DFT results

Q: What does transition-state theory on r²SCAN+rVV10 (no better than guessing on published processes) give for the initial uptake of MoO2Cl2 with no inhibitor on TiN(111), with a full layer of F in the places of the next N versus amorphous HfO2 with 6.7 OH per nm² (under 10 Pa of precursor) (remark: this method missed its lab check on sticking probabilities; first steps on ideal surfaces, not a film's selectivity; one patch of a glass that a learned potential made; the limits are for a further step that takes 1 s or no time; this approach missed its lab check on selectivity; uptake on F-covered TiN is rough)?
A: The lower limit of log10 of the uptake rate on F-covered TiN over that on HfO2 (250 °C) is -3.2, the lower limit of log10 of the uptake rate on F-covered TiN over that on HfO2 (400 °C) is -6.2, the lower limit of log10 of the uptake rate on F-covered TiN over that on HfO2 (550 °C) is -8.1, the upper limit of log10 of the uptake rate on F-covered TiN over that on HfO2 (250 °C) is 0.0, the upper limit of log10 of the uptake rate on F-covered TiN over that on HfO2 (400 °C) is -0.3 and the upper limit of log10 of the uptake rate on F-covered TiN over that on HfO2 (550 °C) is -0.8.